Computed values

With PBEsol (partly with r²SCAN force constants) + T-matrix and Boltzmann transport, we obtain for Si on Al's site in alpha-Al2O3 [R-3c] (charge -1, no free-carrier scattering, 1e20 defects/cm³, averaged over directions) (remark: the same calculation in r2SCAN missed its lab check on dopants that give free carriers; the defect's scattering is probably a little low; rough, as a distortion around the defect is nearly unstable) a phonon heat conductivity at a temperature of 200 K of 33.5 W/m-K, a phonon heat conductivity at a temperature of 400 K of 18.0 W/m-K and a phonon heat conductivity at a temperature of 600 K of 12.7 W/m-K.